When a (001) slab of Zr2ZnC (space group Cmcm) (4.5 Å thick layer) is calculated with r2SCAN meta-GGA, the density of states N(E) averaged over approximately E_F ± 0.2 eV is 0.696 states/eV per atom.
We ran HSEsol on a (100) slab of BaSr2RhO5 (space group Immm) (7.6 Å thick layer) (remark: doubtful: this k-mesh is coarse for a metal) and found that its E_vac − E_CBM is 2.69 eV.
We ran AM05 on a (11-20) slab of Hg3ZnSe2Te2 (space group R3m) (8.8 Å thick layer) and found that its E_vac − E_CBM is 4.09 eV.
When a (001) slab of pyrite-type ZnO2 (4.9 Å thick layer) is calculated with HSE12, the E_vac − E_CBM is 2.12 eV.
We ran N12 on a V_Zr^{0} center in Zr2PtGa3 (space group P6_3/mmc) (36-atom supercell) and found that its density of states N(E) averaged over approximately E_F ± 0.4 eV is 0.723 states/eV per atom.
We ran GAM on a free-standing 2D crystal of HfZr3Se8 (space group R-3m) (3L) and found that its valence band maximum below the vacuum level is 5.44 eV.
We ran HSE06 hybrid DFT on Bi2Fe4SO8 (space group Pm) (mid pair) (remark: not the ground state) and found that its calculated widest band gap in the vicinity of the Fermi level is 2.101 eV, its calculated occupied-unoccupied gap is 2.101 eV, its net magnetic moment of the simulation cell (spin only) is 40 μB and its largest local spin magnetic moment μ_spin is 4.246 μB.
When an Ag_Ge center in β-Ge3N4 (8.33% Ag-doped) is calculated with DD-RSH-CAM (remark: doubtful), the calculated widest band gap in the vicinity of the Fermi level is 2.294 eV.
We ran r2SCAN meta-GGA on MnB4 (space group Pnnm) and found that its density of states N(E) averaged over approximately E_F ± 0.4 eV is 0.132 states/eV per atom, its DOS spin polarization near E_F is -11.28 %, its G_VRH is 262.9 GPa, its polycrystalline Young's modulus (Hill) is 601.8 GPa, its largest local spin magnetic moment μ_spin is 0.698 μB and its ν_VRH is 0.144.
We ran DFT (PBEsol) on a V_Pt^{0} center (site 2 of 5) in ScHf3Pt12 (space group P4/mmm) (32-atom supercell, referenced to the pure elements) and found that its E_f is 2.57 eV.
When a (010) slab of V3C2 (space group Cmcm) (18.6 Å thick layer) is calculated with DFT (PBEsol), the surface energy σ is 4.10 J m⁻².
We ran DFT (PBEsol) on a (100) slab of orthorhombic SrCuO2 (3.6 Å thick layer) (remark: doubtful) and found that its vacuum work function is 1.46 eV.
We ran HISS+SOC on a free-standing 2D crystal of ZrSn2S6 (space group P-31m) (1-layer) and found that its E_vac − E_CBM is 5.66 eV.
We ran r2SCAN meta-GGA on a Nb_Ag center in 2H-AgAlO2 (substitution level 1/8) (remark: doubtful) and found that its largest local spin magnetic moment μ_spin is 0.811 μB.
When a Lu_i^{0} center in B-type Lu2O3 (30-site supercell, μ_Lu at the Lu-rich limit) is calculated with rev-vdW-DF2 (remark: doubtful: it includes the strain energy of another functional's geometry), the E_f is 5.94 eV.
When TiMo3N4 (space group P63/mmc) is calculated with r2SCAN meta-GGA, the ΔE_f is -0.81 eV atom⁻¹.